Simulation summary

PBEsol predicts that a (10-10)-oriented GaInO6Sc2 surface in P-3m1 (11.7 Å film) has a VBM depth below vacuum of 5.41 eV.